{"formula": "KOH·H2O", "sg": "Cm", "xc": "a switching path (energies and Berry phases in r²SCAN+rVV10)", "intrinsic coercive electric field E_c [MV/cm]": 64.2}
{"formula": "chiolite Al3Na5F14", "xc": "a symmetry test for polarity (on r²SCAN's structure)", "intrinsic coercive electric field E_c [MV/cm]": 0.0}